According to r2SCAN+SOC, the (110) face of Pt2Ta (I4/mmm) (thickness t = 7.2 Å) has a density of states within about 0.2 eV of the Fermi level of 0.557 states/eV per atom.

At the BEEF-vdW level, the (010) face of AuMgSr (Pnma) (thickness t = 8.9 Å) (remark: doubtful) shows a density of states within about 0.2 eV of the Fermi level of 0.542 states/eV per atom.

According to r²SCAN, the (101) face of InRu4Sc5 (P4/mmm) (thickness t = 9.4 Å) (remark: doubtful) has a density of states within about 0.2 eV of the Fermi level of 0.775 states/eV per atom.

According to HSE12s, the (110) face of CuNi4 (I4/m) (thickness t = 3.9 Å) (remark: doubtful: the cells may be in different spin or electronic states, so their differences needn't come from the stated change) has a density of states within about 0.2 eV of the Fermi level of 0.259 states/eV per atom, a spin polarisation near the Fermi level of -17.11 % and a largest spin moment on one atom of 1.037 μB.

According to GGA-PBEsol, the (11-20) surface of Rh2Zn4GeSi (P-6m2) (8.1 Å film) (remark: doubtful: the cells may differ in a second way, such as a distortion that only some of them made, so their differences needn't come from the stated change) has a density of states within about 0.2 eV of the Fermi level of 0.282 states/eV per atom.

At the r²SCAN level, the (110) face of AuBa2La (P4mm) (thickness t = 11.1 Å) shows a density of states within about 0.2 eV of the Fermi level of 1.234 states/eV per atom.

According to HSE, the (110) surface of Fe2NiGa (F-43m) (8.0 Å film) has a density of states within about 0.2 eV of the Fermi level of 0.319 states/eV per atom, a spin polarisation near the Fermi level of -11.67 % and a largest spin moment on one atom of 3.261 μB.

At the GGA-PBEsol level, the (10-11) face of Cr6Ge6Zr (P6/mmm) (thickness t = 3.8 Å) shows a density of states within about 0.2 eV of the Fermi level of 0.517 states/eV per atom.

According to HSE, Co5Fe3 (P3m1) has a density of states within about 0.2 eV of the Fermi level of 0.324 states/eV per atom, a spin polarisation near the Fermi level of -40.69 % and a largest spin moment on one atom of 2.989 μB.

According to PBEsol+SOC, the (11-20) face of CuNdSi (P63/mmc) (thickness t = 4.1 Å) has a density of states within about 0.2 eV of the Fermi level of 2.034 states/eV per atom, a largest spin moment on one atom of 3.012 μB and a largest orbital moment on one atom, in size of 2.073 μB.

According to r²SCAN, AgGaTe2 (R3m) has a density of states within about 0.2 eV of the Fermi level of 0.203 states/eV per atom and a mean Fermi velocity of 3.136 10⁵ m/s.

According to r²SCAN, the (010) face of GeLa3Pd3 (Imm2) (thickness t = 8.6 Å) has a density of states within about 0.2 eV of the Fermi level of 0.688 states/eV per atom.

At the optB88-vdW level, VW8 (I4/mmm) shows a density of states within about 0.2 eV of the Fermi level of 0.446 states/eV per atom.

According to GGA-PBEsol, the (100) face of Co3Fe (I4/mmm) (thickness t = 7.0 Å) has a density of states within about 0.2 eV of the Fermi level of 1.262 states/eV per atom, a spin polarisation near the Fermi level of -67.46 % and a largest spin moment on one atom of 2.877 μB.

According to r2SCAN+SOC, the (100) face of Ga2IrLaPd (P4/nmm) (thickness t = 8.5 Å) has a density of states within about 0.2 eV of the Fermi level of 0.577 states/eV per atom.

According to TM, the (110) face of CrTi2Zn (P4/mmm) (thickness t = 4.3 Å) has a density of states within about 0.2 eV of the Fermi level of 1.103 states/eV per atom.

According to mBEEF, the (100) face of AlCuNi2 (I4/mmm) (thickness t = 7.4 Å) has a density of states within about 0.2 eV of the Fermi level of 0.506 states/eV per atom.

According to HSE, PtNi3 (I4/mmm) has a density of states within about 0.2 eV of the Fermi level of 0.402 states/eV per atom, a spin polarisation near the Fermi level of -55.03 % and a largest spin moment on one atom of 1.115 μB.

According to optB86b-vdW, L12 Ag3In has a density of states within about 0.2 eV of the Fermi level of 0.307 states/eV per atom and a mean Fermi velocity of 11.99 10⁵ m/s.

According to PBEsol+SOC, Se6TlU2 (Immm) has a density of states within about 0.2 eV of the Fermi level of 1.252 states/eV per atom, a largest spin moment on one atom of 1.389 μB and a largest orbital moment on one atom, in size of 1.804 μB.

According to HSE, Ba2GaPdRh (P4/nmm) (remark: doubtful) has a density of states within about 0.2 eV of the Fermi level of 0.344 states/eV per atom.

According to HSE, the (101) face of Au4Cu (I4/mmm) (thickness t = 5.7 Å) has a density of states within about 0.2 eV of the Fermi level of 0.261 states/eV per atom.

According to r²SCAN, the (001) face of Ag6Au5Cu (Immm) (thickness t = 6.0 Å) (remark: doubtful) has a density of states within about 0.2 eV of the Fermi level of 0.335 states/eV per atom.

According to LDA, a (10-10) film of Ta2Co3Sn (about 13 Å thick (on the ordered crystal's own axes), with Ni for the outermost Co) has a density of states within about 0.2 eV of the Fermi level of 1.255 states/eV per atom.

At the HSE level, the (100) face of HfNZr2 (Cmc21) (thickness t = 6.4 Å) shows a density of states within about 0.2 eV of the Fermi level of 0.611 states/eV per atom.

At the GGA-PBEsol level, the (010) face of AlBaCu2 (Pmmn) (thickness t = 13.9 Å) (remark: doubtful) shows a density of states within about 0.2 eV of the Fermi level of 0.587 states/eV per atom.

At the GGA-PBEsol level, a (100)-oriented film of Co2NiW (thickness ≈ 9 Å, indexed as {110} in the underlying tetragonal cell) shows a density of states within about 0.2 eV of the Fermi level of 1.420 states/eV per atom.

At the r²SCAN level, the (001) surface of Al5Se8 (F-43m) (5.2 Å film) shows a density of states within about 0.2 eV of the Fermi level of 0.382 states/eV per atom.

At the GGA-PBEsol level, a (010)-oriented film of AuSn4 (t ≈ 12 Å, outermost Sn atoms replaced with Ge) (remark: doubtful) shows a density of states within about 0.2 eV of the Fermi level of 0.458 states/eV per atom.

According to HSE, the (100) face of Al8Mo2Nb (C2/m) (thickness t = 13.6 Å) has a density of states within about 0.2 eV of the Fermi level of 0.176 states/eV per atom.

According to GGA-PBEsol, the (100) face of CaPt2ScTi (I-4m2) (thickness t = 10.9 Å) has a density of states within about 0.2 eV of the Fermi level of 1.061 states/eV per atom.

According to r²SCAN, B2CaPt6 (P6/mmm) has a density of states within about 0.2 eV of the Fermi level of 0.285 states/eV per atom.